Computed values

[DFT (r2SCAN)] Pt2Au7 in P-62m: calculated band gap = 0.00 eV
[hybrid DFT (HSE06)] CdUMoO6 in P42nm: calculated band gap = 1.56 eV
[hybrid DFT (HSE06)] Ag2MnSiS4 in I-42m: calculated band gap = 2.62 eV
[hybrid DFT (HSE06)] Rb2CdPd3F12 in C2/m: calculated band gap = 0.00 eV
[hybrid DFT (HSE06)] CsUO3Br in P2_1/m: calculated band gap = 3.61 eV
[hybrid DFT (HSE06)] Ni2FeV3(PO4)6 in P1: calculated band gap = 1.73 eV
[DFT (r2SCAN)] Ca2AgAl3 in P63/mmc: calculated band gap = 0.00 eV
[hybrid DFT (HSE06)] Tl2HgNp3O12 in C2/m: calculated band gap = 2.62 eV
[hybrid DFT (HSE06)] Ni2Pt in Cmcm: calculated band gap = 0.00 eV
[DFT (r2SCAN)] ordered Hg0.5Zn0.5F3 in P-1: calculated band gap = 0.00 eV
[hybrid DFT (HSE06)] K3Nd2TmSe6 in C2/m (remark: 4f levels left out): calculated band gap = 2.66 eV
[GW (G0W0 from r2SCAN)] κ-aluminium trifluoride: calculated band gap = 13.38 eV; vs expt.: AlF3 (R-3c): band gap 11.0 eV (approximate value)